Computed values

Q: What does r2SCAN+SOC give for LaAg5F8 (No. 119) (remark: doubtful: it includes the strain energy of another functional's geometry)?
A: The E_form is -2.07 eV atom⁻¹.

Task: estimate the LAK result for HfZr2S4Se2 (No. 164).
Answer: calculated largest E_g near the Fermi energy 1.056 eV and calculated occupied-unoccupied gap 1.056 eV

Q: What does HSE06 give for substitutional C on the O site (4-fold site) in high-pressure clinoenstatite (MgSiO3) (dopant: C, 8.33%)?
A: The a-axis lattice constant is 9.745 Å, the b is 8.911 Å, the lattice constant c is 5.022 Å, the average distance from the dopant atom to the nearest neighboring atom is 1.793 Å and the relative change in mean atomic volume is 4.242 %.

Task: estimate the r2SCAN result for substitutional Sc on the Zr site (site 2 of 2) in Hf4Zr3N8 (No. 12) (site fraction 1/6) (remark: doubtful).
Answer: substitutional energy -0.52 eV

Q: What does PET-OMat-S (machine-learned potential) give for substitutional Mg on the Sn site (site 1 of 3) in Sn3Si11C2 (No. 156) (site fraction 1/9)?
A: The substitutional energy is 0.10 eV.

Task: estimate the r2SCAN+rVV10 result for a LiO3(100) slab (No. 44) (5.4 Å slab).
Answer: E_vac − E_VBM 5.88 eV

Task: estimate the PET-OMAD-S (machine-learned potential) result for Sn substituting for In in Mg6In2N (P4/mmm) (1 in 8).
Answer: substitutional energy -0.23 eV

Task: estimate the r2SCAN result for a BaAuZnIn(11-20) slab (No. 160) (11.4 Å slab).
Answer: calculated band gap 0.00 eV